Calculated properties

A Ga atom (bonded to 5 O at 1.85 to 2.11 Å) in amorphous multicomponent oxide with In, Ga and Zn cations in a mole ratio of 1:3:2 (defect-free, quenched sample 3) was studied in r2SCAN with semicore states (remark: such values missed their lab check; a learned potential made the glass; the sign means little, as η is near 1), where its ⁷¹Ga quadrupole coupling C_Q (eQV_zz/h) equals -15.4 MHz.